Simulation summary

unsupported (110) nanosheet comprising 6 cationic layers of t-ZrO2 (P42/nmc), 3.6 × 3.6 × 5.2 Å cell setting, surface peroxide formed by adding 1 O per face per 26 Å² cell by one-shot HSE06 on r2SCAN+rVV10 orbitals and geometries (remark: not checked against measurements) -> polymorph energy of the bulk from which the slab was cut, measured from the monoclinic (P21/c) bulk 96.6 meV per cation
dimolybdenum nitride (Mo2N) (#141), substrate-free layer, 0.4 nm thick, parallel to the (001) plane, number of atomic layers N = 6 by PBEsol on rescaled r2SCAN geometries -> electronic density of states at the Fermi energy, N(E_F) 0.714 states/(eV atom)
hafnium dioxide (HfO2) (#29), substitutional aluminum on the hafnium site (Al(Hf)), charge 0, spin 1/2, about C1 symmetry, nucleus: Al with 6 O at 1.91 to 2.01 Å, part of the defect, 1.97 Å from the atom with the most spin by r2SCAN on HSE06 geometries (remark: a lower, rearranged state exists; the electron may be partly the host's own) -> ²⁷Al quadrupolar coupling constant 3.02 MHz, site spin magnetisation (Voronoi-cell integration) -0.009 electrons
the gas-phase protolysis Rh(C2H4)2(acac) + HCOOH → Rh(C2H4)2(HCOO) + Hacac, Hacac: acetylacetone (enol), acac: acetylacetonate by r2SCAN-D4//ωB97X-D3(BJ) (remark: the same calculation in ωB97M-V missed its lab check on transition metals' reaction enthalpies) -> ΔH_rxn at 298 K 44.1 kJ/mol
gaseous BOCl, name: chlorooxoboron by ωB97M-V//ωB97X-D3(BJ) -> proportion of O 2p character in the vertically ionised molecular orbital 63 %, proportion of Cl 3p character in the vertically ionised molecular orbital 29 %, proportion of B 2p character in the vertically ionised molecular orbital 6 %, RMS radius of the orbital vacated by vertical ionization 1.6 Å
amorphous 1:1:4 indium-gallium-zinc oxide, Ga atom (with a share of the trapped electrons; neighbours O at 1.98, 2.04, 2.06 and 2.09 Å; nearest metal Zn at 2.57 Å; 1.59 Å from the defect) at an O vacancy (charge 0; the missing O was bonded to 1 In, 1 Ga and 2 Zn; nearest metals Ga at 1.6 Å, Zn at 1.7 Å, In at 2.4 Å, Zn at 2.6 Å and Zn at 3.3 Å) by r²SCAN (remark: a learned potential made the glass) -> excess s-electron population in the atomic sphere over that of the same atom in the absence of the defect 0.12
gaseous Co(MeCp)(CO), name: carbonyl(methylcyclopentadienyl)cobalt by r2SCAN-D4//ωB97X-D3(BJ) (remark: not checked against measurements) -> adiabatic electron affinity E_ea 1.02 eV, vertical detachment energy of the anion 1.51 eV
Ti_3 cluster supported on a WSe2 monolayer, lowest-energy structure found, unreacted with the surface by rev-vdW-DF2 (remark: the same calculation in r2SCAN+rVV10 missed its lab check; rests on an intact structure that is metastable against reacting with the surface) -> −E_form per atom of the adsorbed cluster, relative to isolated adatoms (positive = stable) 1.49 eV, ΔE for detaching one adatom to infinite separation on the surface 3.15 eV, formation energy per metal atom (reference: bulk metal) 2.12 eV, cohesive energy per atom of the adsorbed cluster, including its bonding to the surface, vs. free atoms (positive = bound) 3.26 eV